We ran ωB97M-V//ωB97X-D3(BJ) on gaseous RuHF3 (name: trifluorohydridoruthenium) (remark: a ground state's spin is unsure) and found that its positive-ion energy change on relaxing from the neutral's geometry is -0.31 eV and its energy change of the anion on relaxation from the neutral geometry is -1.52 eV.
We ran ωB97M-V//ωB97X-D3(BJ) on gaseous ZrCl3(OEt) (name: trichloro(ethoxo)zirconium) and found that its positive-ion energy change on relaxing from the neutral's geometry is -0.77 eV and its energy change of the anion on relaxation from the neutral geometry is -0.74 eV.
We ran ωB97M-V//ωB97X-D3(BJ) on gaseous CH2(SiMe3)2 (name: bis(trimethylsilyl)methane) and found that its positive-ion energy change on relaxing from the neutral's geometry is -0.86 eV.
When gaseous InCl2Br (name: bromodichloroindium) is calculated with ωB97M-V//ωB97X-D3(BJ), the positive-ion energy change on relaxing from the neutral's geometry is -0.60 eV and the energy change of the anion on relaxation from the neutral geometry is -1.29 eV.
When gaseous Ni(O2CH)2 (name: bis(formato)nickel) is calculated with ωB97M-V//ωB97X-D3(BJ) (remark: a ground state's spin is unsure), the positive-ion energy change on relaxing from the neutral's geometry is -1.00 eV and the energy change of the anion on relaxation from the neutral geometry is -0.76 eV.
When gaseous MgCl(SH) (name: chloro(sulfanyl)magnesium) is calculated with ωB97M-V//ωB97X-D3(BJ), the positive-ion energy change on relaxing from the neutral's geometry is -0.25 eV and the energy change of the anion on relaxation from the neutral geometry is -0.53 eV.
We ran ωB97M-V//ωB97X-D3(BJ) on gaseous SnMe2 (name: dimethyltin) and found that its positive-ion energy change on relaxing from the neutral's geometry is -0.35 eV and its energy change of the anion on relaxation from the neutral geometry is -0.06 eV.
When gaseous SiCl(OH)3 (name: chlorotrihydroxysilane) is calculated with ωB97M-V//ωB97X-D3(BJ), the positive-ion energy change on relaxing from the neutral's geometry is -0.79 eV.
When gaseous Sn(SH)2 (name: bis(sulfanyl)tin) is calculated with ωB97M-V//ωB97X-D3(BJ), the positive-ion energy change on relaxing from the neutral's geometry is -0.24 eV and the energy change of the anion on relaxation from the neutral geometry is -0.29 eV.
We ran ωB97M-V//ωB97X-D3(BJ) on gaseous HfCp(NMe2)2 (name: (cyclopentadienyl)bis(dimethylamido)hafnium) and found that its positive-ion energy change on relaxing from the neutral's geometry is -0.25 eV.
We ran ωB97M-V//ωB97X-D3(BJ) on gaseous SnF4(SMe2) (name: (dimethyl sulfide)tetrafluorotin) and found that its energy change of the cation on relaxation from the neutral geometry (cation consists of weakly bound fragments) is -1.52 eV and its energy change of the anion on relaxation from the neutral geometry is -1.35 eV.
When gaseous VO(OH)2 (name: dihydroxooxovanadium) is calculated with ωB97M-V//ωB97X-D3(BJ), the positive-ion energy change on relaxing from the neutral's geometry is -0.39 eV and the energy change of the anion on relaxation from the neutral geometry is -0.37 eV.
We ran ωB97M-V//ωB97X-D3(BJ) on gaseous In(SiH3)2 (name: bis(silyl)indium) and found that its positive-ion energy change on relaxing from the neutral's geometry is -0.90 eV and its energy change of the anion on relaxation from the neutral geometry is -0.66 eV.
We ran ωB97M-V//ωB97X-D3(BJ) on gaseous GeH(OMe) (name: hydrido(methoxo)germanium) and found that its positive-ion energy change on relaxing from the neutral's geometry is -0.55 eV and its energy change of the anion on relaxation from the neutral geometry is -0.16 eV.
When gaseous SbOBr (name: bromooxoantimony) is calculated with ωB97M-V//ωB97X-D3(BJ), the positive-ion energy change on relaxing from the neutral's geometry is -0.32 eV and the energy change of the anion on relaxation from the neutral geometry is -0.22 eV.
We ran ωB97M-V//ωB97X-D3(BJ) on gaseous Co(NH2) (name: amidocobalt) (remark: spin-contaminated) and found that its positive-ion energy change on relaxing from the neutral's geometry is -0.19 eV and its energy change of the anion on relaxation from the neutral geometry is -0.05 eV.
We ran ωB97M-V//ωB97X-D3(BJ) on gaseous BMe2(OSiH3) (name: dimethyl(siloxy)borane) and found that its positive-ion energy change on relaxing from the neutral's geometry is -0.81 eV.
We ran ωB97M-V//ωB97X-D3(BJ) on gaseous Se(OH)(OiPr) (name: hydroxo(isopropoxo)selenium) (remark: the ion is at best metastable) and found that its positive-ion energy change on relaxing from the neutral's geometry is -0.47 eV.
When gaseous IF2 (name: iodine difluoride) is calculated with ωB97M-V//ωB97X-D3(BJ), the positive-ion energy change on relaxing from the neutral's geometry is -1.34 eV and the energy change of the anion on relaxation from the neutral geometry is -0.57 eV.
We ran ωB97M-V//ωB97X-D3(BJ) on gaseous SiFCl2 (name: dichlorofluorosilyl radical) and found that its positive-ion energy change on relaxing from the neutral's geometry is -1.38 eV and its energy change of the anion on relaxation from the neutral geometry is -1.01 eV.
We ran ωB97M-V//ωB97X-D3(BJ) on gaseous AlMe2Ph (name: dimethyl(phenyl)aluminium) and found that its positive-ion energy change on relaxing from the neutral's geometry is -0.37 eV.
When gaseous IrCl2 (name: iridium dichloride) is calculated with ωB97M-V//ωB97X-D3(BJ), the positive-ion energy change on relaxing from the neutral's geometry is -0.02 eV and the energy change of the anion on relaxation from the neutral geometry is -0.07 eV.
When gaseous WO2Et2 (name: diethyldioxotungsten) is calculated with ωB97M-V//ωB97X-D3(BJ), the E(cation//rearranged cation) − E(cation//neutral) is -0.72 eV and the energy change of the anion on relaxation from the neutral geometry is -0.59 eV.
When gaseous SiClBr (name: bromochlorosilylene) is calculated with ωB97M-V//ωB97X-D3(BJ), the positive-ion energy change on relaxing from the neutral's geometry is -0.42 eV and the energy change of the anion on relaxation from the neutral geometry is -0.27 eV.